V4AlC3 MAX phase (P63/mmc), (10-12) surface | r2SCAN | work function: 3.8 eV
GaScTc (121) (Imma) | r2SCAN | work function: 3.9 eV
O$_{6}$RuSr$_{3}$ (10-1) (P2$_{1}$/c) | r2SCAN | work function: 4.8 eV
Ga$_{2}$Ni (100) (I4/mmm), non-spin-polarized | r²SCAN+rVV10 | work function: 4.7 eV
Fe7Al12 (P-1), (101) surface | PBEsol | work function: 4.2 eV
MnSn$_{2}$ (211) (I4/mcm) | r2SCAN | work function: 4.2 eV
Hf6Fe5Cu (Immm), (100) surface | r2SCAN | work function: 4.2 eV
Co$_{2}$Fe$_{2}$Ge (11-20) (R-3m) | r2SCAN | work function: 4.7 eV